[r2SCAN-D4/SMD//B3LYP-D4] the aqueous cleavage of the Si-N bond of Si(NH2)2(OH)-NHSiH3 (a cluster model of silicon nitride) by HF2⁻ with NH4⁺, 3 further explicit waters, etchant at 1 mol/L, its parts already together, associative path (remark: this method missed its lab check; probably overstates the barrier, as another protonated group would leave first; ωB97M-V's Si-N barriers are far below those from measured etch rates): ΔG‡(25 °C, largest rise from reactants or any earlier minimum) = 42.7 kJ/mol, log₁₀(k_TST/s⁻¹) per bond (25 °C, [preassociated etchant] = 1 M) = 5.3
[r2SCAN-D4/SMD//B3LYP-D4] Si-H cleavage reaction between the HF2⁻ anion and SiGe in aqueous media (cluster model: Si(GeH3)(SiH3)2-H), 3 further explicit waters, etchant at 1 mol/L, an alternative to the lowest path found, associative path (remark: this method missed its lab check): ΔG‡(25 °C, largest rise from reactants or any earlier minimum) = 89.2 kJ/mol
[DLPNO-CCSD(T)/CBS//B3LYP-D4 plus ωB97M-V/SMD solvation] aqueous oxidation of the Si-Si bond of SiH2(OH)-SiH2BH3⁻ (a cluster model of boron-doped silicon) by HO2⁻, 3 further explicit waters, etchant at 1 mol/L, multistep oxidation (remark: this method missed its lab check; continuum solvation is poor at so high a charge): ΔG‡(25 °C, largest rise from reactants or any earlier minimum) = 41.4 kJ/mol, per-bond log10 TST rate (rate in s⁻¹) for 1 M etchant at T = 25 °C = 5.5
[ωB97M-V/C-PCM//B3LYP-D4] SiH3–OSiH3 + H3PO4 reaction in water (Si–O cleavage, cluster model of hydrogen silsesquioxane), 3 further explicit waters, etchant at 1 mol/L, direct path with no adduct (remark: this method missed its lab check; a lower path may exist): ΔG‡(25 °C, largest rise from reactants or any earlier minimum) = 68.7 kJ/mol, per-bond log10 TST rate (rate in s⁻¹) for 1 M etchant at T = 25 °C = 0.8
[ωB97M-V/C-PCM//B3LYP-D4] Ge-O bond breaking by HCl(aq) in GeO2 modeled as a GeF3-OGe(OH)3 cluster, 3 further explicit waters, etchant at 1 mol/L, its parts already together, an alternative to the lowest path found, associative path (remark: this method missed its lab check; rough, as a constrained structure stands in for a saddle): ΔG‡(25 °C, largest rise from reactants or any earlier minimum) = 29.1 kJ/mol
[LC-ωPBE-D3(BJ)/SMD//B3LYP-D4] the aqueous cleavage of the Si-O bond of Si(OH)2-O in the ring Si(OH)2O(SiH2O)4 (a cluster model of SiO2) by HF, 3 further explicit waters, etchant at 1 mol/L, associative path (remark: this method missed its lab check): ΔG‡(25 °C, largest rise from reactants or any earlier minimum) = 48.9 kJ/mol, per-bond log10 TST rate (rate in s⁻¹) for 1 M etchant at T = 25 °C = 4.2
[r2SCAN-D4/SMD//B3LYP-D4] aqueous Si-O scission with H2O2 as the etching species (no O-O cleavage, Si(OSiH3)2(OH)-OSiH3 cluster for SiO2), 3 further explicit waters, etchant at 1 mol/L, associative path (remark: this method missed its lab check): ΔG‡(25 °C, largest rise from reactants or any earlier minimum) = 81.0 kJ/mol, per-bond log10 TST rate (rate in s⁻¹) for 1 M etchant at T = 25 °C = -1.4
[r2SCAN-D4/SMD//B3LYP-D4] Ga-O bond breaking by HCl(aq) in Ga2O3 modeled as a Ga(OH)F(H2O)-OGa(OH)2(H2O) cluster, 3 further explicit waters, etchant at 1 mol/L, its parts already together, a path on which the metal first binds the new group (remark: this method missed its lab check; the metal has fewer neighbors than in many solids, so may react far more easily than its film; the metal may hold too few waters; ωB97M-V's barriers on metals are below measured ones; forms with a further bridge, which can be much lower, were left out): ΔG‡(25 °C, largest rise from reactants or any earlier minimum) = 40.3 kJ/mol, log₁₀(k_TST/s⁻¹) per bond (25 °C, [preassociated etchant] = 1 M) = 5.7
[ωB97M-V/SMD//B3LYP-D4] Si–N bond-breaking reaction of Si(NH2)2(OH)-NHSiH3 (a cluster representing silicon nitride) with F⁻ and NH4⁺ in water, 3 further explicit waters, etchant at 1 mol/L, its parts already together, associative path (remark: this method missed its lab check; probably overstates the barrier, as another protonated group would leave first; ωB97M-V's Si-N barriers are far below those from measured etch rates): ΔG‡(25 °C, largest rise from reactants or any earlier minimum) = 55.9 kJ/mol, log₁₀(k_TST/s⁻¹) per bond (25 °C, [preassociated etchant] = 1 M) = 3.0
[ωB97M-V/SMD//B3LYP-D4] aqueous cleavage of the Si-O bond of Si(OH)-O at a corner of the prism Si6O9, on the edge between its two triangles, whose other corners bear H (a cluster model of SiO2) by water (helped by H3PO4), 3 further explicit waters, etchant at 1 mol/L, associative path (remark: this method missed its lab check): ΔG‡(25 °C, largest rise from reactants or any earlier minimum) = 102.6 kJ/mol, per-bond log10 TST rate (rate in s⁻¹) for 1 M etchant at T = 25 °C = -5.2, log10 of the bimolecular Eyring rate constant per bond (L mol⁻¹ s⁻¹, 25 °C, dilute limit) = -5.2
[r2SCAN-D4/SMD//B3LYP-D4] acid hydrolysis of the Si–C bond in the low-k organosilicate cluster model Si(CH3)2(OH)-CH3 by aqueous H3O⁺, 3 further explicit waters, etchant at 1 mol/L, dissociative path (remark: this method missed its lab check; probably too high, as the hydronium must stay beside the bond): ΔG‡(25 °C, largest rise from reactants or any earlier minimum) = 144.7 kJ/mol, per-bond log10 TST rate (rate in s⁻¹) for 1 M etchant at T = 25 °C = -12.6
[LC-ωPBE-D3(BJ)/SMD//B3LYP-D4] the aqueous oxidation of the Ge-H bond of GeH(GeH3)2-H (a cluster model of germanium) by H2O2 with HCl, 3 further explicit waters, etchant at 1 mol/L, its parts already together, one-step oxidation (remark: this method missed its lab check; B3LYP-D4 and ωB97M-V disagree, so the saddle may be misplaced; ωB97M-V's barriers for Ge and SiGe are far above those from measured etch rates): ΔG‡(25 °C, largest rise from reactants or any earlier minimum) = 145.3 kJ/mol, log₁₀(k_TST/s⁻¹) per bond (25 °C, [preassociated etchant] = 1 M) = -12.7